Computed values

At the GGA-PBEsol level, GaIrRuHf (F-43m) (on the lattice of TiRuIrGa) shows an electronic density of states near the Fermi level (within about 0.2 eV) of 0.069 states/eV per atom.